Calculated properties

Within r²SCAN+rVV10, CHF3 adsorbed on hydroxylated hexagonal La2O3(0001), with 10.0 OH per nm² (coverage 0.83 per nm², intact) (remark: one of several forms of this termination; the surface is metastable, as it has a lower form) is found to have a shortest interfacial H-La bond, adsorbate H to substrate La of 3.02 Å, a maximum change in C–F bond length upon adsorption of 0.012 Å and a maximum change in C–H bond length upon adsorption of -0.001 Å.